formula & system & method & remark & energy of substitutional N relative to the lowest-energy N configuration there [eV] & interstitial nitrogen energy relative to the most stable nitrogen state there [eV] \\
\hline
N diffusion along the coincidence interface of Ru(0001) with β-Si3N4(0001) & 25:3 coincidence cell, rotation angle 30°, Si3N4 strained by 2.6% and 2.6% & GGA-PBEsol & the same calculation in r2SCAN missed its lab check; an idealized interface & 1.22 & 0.00 \\
N diffusion along the Σ5(310)[001] STGB in fcc Cu & - & r2SCAN meta-GGA & this method missed its lab check & 0.91 & 0.00 \\
N diffusion along the Σ19 (116)[1-10] symmetric tilt grain boundary in bcc Mo & - & GGA-PBEsol & the same calculation in r2SCAN missed its lab check & 0.90 & 0.00 \\